DFT results

rVV10 gives C₅H₁₀F₆N₂O₄Se₂ [P2₁/c] a lowest zone-centre optic mode frequency (negative when imaginary) of 15.12 1/cm.